Calculated properties

Compound & Space group & Case & Theory & Remark & Volume [Å³ per atom] \\
\hline
Cu4SrBa3O8 & Cm & biaxial ε∥ = +2%, (010) plane & MACE-MPA-0 (machine-learned potential) & - & 16.9 \\
Mn6SiGeC2 & I-42m & biaxial ε∥ = +1%, (001) plane & r2SCAN+rVV10 & - & 11.5 \\
MnNi2Co & I4/mmm & - & PBEsol & - & 10.6 \\
Au2VZr3 & Cm & - & r2SCAN & - & 19.5 \\
V3NbFe2 & P4/mmm & - & SevenNet-l3i5 (machine-learned potential) & - & 13.1 \\
Sr2PtCoSi2 & P-4m2 & - & LDA & - & 21.9 \\
RuHf5 & P4/mmm & - & PBEsol & - & 19.9 \\
ordered PbSi0.25Ge0.75 & Pmm2 & - & SevenNet-l3i5 (machine-learned potential) & doubtful: it relaxed to a cell whose proportions differ from the given one's by over 8% & 31.3 \\